DFT results

According to r2SCANh, Mg₁₆Zn₇BeSe₁₆S₈ in Pm has an atomic volume of 23.5 Å³ per atom.